DFT results

compound & space group & theory & electronic DOS in a window of about ±0.4 eV centered on the Fermi energy [states/eV per atom] \\
\hline
Pt2BiSb & #187 & HSE & 0.429 \\